First-principles data

monoclinic ScIn2AlO6 [Cm] by PBEsol -> calculated direct gap E_g,dir 2.094 eV
orthorhombic Si5C3Ge2 [Imm2], at 1.5 GPa by PBE -> atomic volume 14.8 A^3/atom
monoclinic HfPtS4 [P2/m] by PBE+D3(BJ) -> unit cell dimension a 5.636 Å, lattice parameter b 3.594 Å, c 5.882 Å, theoretical density 7.000 g/cm^3, mean NN distance 2.445 Å, lattice angle β of the conventional cell 92.21 degrees
rhombohedral RhCo [R-3m], at 12 GPa by PBE+rVV10L -> magnetic moment per atom 0.93 μ_B/atom
trigonal GaBBi2 [P3m1], -0.8% biaxial strain in the (0001) plane by r2SCAN+rVV10 -> electronic density of states near the Fermi level (within about 0.2 eV) 0.203 states/eV per atom
rhombohedral Zn2SnGeO6 [R3], +0.75% biaxial strain in the (0001) plane by SevenNet-l3i5 (machine-learned potential) -> atomic volume 10.9 A^3/atom
trigonal ordered In0.5Sc0.5N [P3m1] by WC -> calculated direct gap E_g,dir 1.177 eV
cubic TlCl [Fm-3m] by r2SCAN+rVV10 -> Voigt-Reuss-Hill Poisson ratio ν_VRH 0.377, polycrystalline longitudinal elastic wave velocity v_l 2.333 km s⁻¹, polycrystalline shear wave velocity 1.038 km s⁻¹, Debye temperature derived from elastic moduli 109.5 K; vs experiment: TlCl (CsCl type, Pm-3m): longitudinal speed of sound 2.271 km/s (298 K, Hill average from single-crystal constants, ultrasonic pulse), transverse speed of sound 1.147 km/s (300 K, Hill average from single-crystal constants, ultrasonic pulse); TlCl (Pm-3m): Poisson's ratio 0.33; TlCl (cubic, Pm-3m): Debye temperature 126 K (single crystal)